Crystal; Space group; Theory; Spin splitting of the valence band [meV]; Linear-in-k valence-band spin-splitting parameter [eV Å]; Conduction-band spin splitting [meV]; SOC-induced spin-splitting parameter α (conduction band) [eV Å]
C2H7N7; Pnma; r²SCAN+SOC; 0.00; 0.00; 0.00; 0.00